Calculated properties

hydroxylated α-Al2O3(0001) surface with 15.3 bridging OH groups per nm², F atom (bonded to W; accepting an H bond from O; one of 5 alike) of intact adsorbed WF6, 0.73 nm⁻² coverage
functional: r2SCAN ΔSCF on r2SCAN+rVV10 geometries
remark: its lab check passed, but had no case like this; a bond of the surface opens; less sure, as electrons probably drifted into a level that the hole pulls down
F 1s core-electron binding energy (CEBE) from the adsorbate-free substrate's vacuum level on a scale anchored to one measured line: 689.33 eV

bare monoclinic HfO2(001), F atom (bonded to Hf of the surface; accepting an H bond from O) of reacted HF (split into F (on Hf) and H (on O)), coverage 0.95 per nm²
functional: r2SCAN ΔSCF on r2SCAN+rVV10 geometries
remark: its lab check passed, but had no case like this; the surface is metastable, as it has a lower form; other products may be lower
F 1s core-electron binding energy (CEBE) from the adsorbate-free substrate's vacuum level on a scale anchored to one measured line: 690.49 eV

SiO2 (amorphous, Si-CH3 coverage 4.1 nm⁻²), F atom (bonded to C of the surface) of reacted F2 (split into F (on Si) and CH3F (with CH3 from the slab, with no bond to the surface)), 0.69 nm⁻² coverage
functional: r2SCAN ΔSCF on r2SCAN+rVV10 geometries
remark: its lab check passed, but had no case like this; one small patch, and a learned potential made the glass; other products may be lower
F 1s core-electron binding energy (CEBE) from the adsorbate-free substrate's vacuum level on a scale anchored to one measured line: 691.02 eV